Simulation summary

ωB97X-D3(BJ) run on protolytic elimination of CH₃OH from Hf(CH₃O)(NH₂)₃ + NH₃ to form Hf(NH₂)₄ in the gas phase finished: Hf–O bond distance (reacting bond, first reactant) = 1.93 Å, Mayer bond order of the reacting Hf-O bond in the first reactant = 1.03, q_Hirshfeld(Hf) in the first reactant = 0.80 e, reacting H-N bond distance in reactant 2 = 1.01 Å, Mayer bond order in reactant 2 of the H–N bond involved in the reaction = 1.00
ωB97X-D3(BJ) run on an intermediate of the gas-phase reaction Hf(CH3O)(MeCp)2(CH3) + SiH(NH2)3 → HfH(MeCp)2(CH3) + Si(NH2)3(OCH3), singlet, with both the old and the new bonds; second reactant: a molecular model of a hydride on nitride; surface modeled: silicon nitride finished: length of the Hf–O bond that is cleaved in the reaction = 2.16 Å, hafnium-oxygen bond order from Mayer analysis for the bond that the reaction breaks = 0.42, length of the Si–H bond that is cleaved in the reaction = 1.56 Å, silicon-hydrogen bond order from Mayer analysis for the bond that the reaction breaks = 0.65, Hf–H separation for the bond created by the reaction = 2.03 Å, Mayer bond index of the Hf-H bond that the reaction creates = 0.33
B3LYP-D4/C-PCM run on second intermediate in the aqueous cleavage of the Hf-O bond of Hf(OH)3-OY(OH)2(H2O) (a cluster model of doped or mixed HfO2) by H2O2 (keeping its O-O bond), 3 further explicit waters, etchant at 1 mol/L, a path on which the metal first binds the new group; at this point: with the bond whole and a new group other than water on the metal finished: Hf–O_LG distance (LG: leaving group) = 2.170 Å
B3LYP-D4/C-PCM run on TS-4 in the aqueous H₃PO₄ etching of HfO₂, modelled as Hf-O bond cleavage in the Hf(OH)₃-OHf(OH)₃ cluster, 2 further explicit waters, etchant at 1 mol/L, a path on which the metal first binds the new group; at this point: Hf-O forms finished: Hf–O_LG distance (LG: leaving group) = 2.140 Å, magnitude of the imaginary vibrational frequency = 87 cm^-1, length of the partially formed Hf-O bond = 3.064 Å, angle θ between the incipient bond and the bond to the leaving group (LG) = 78 deg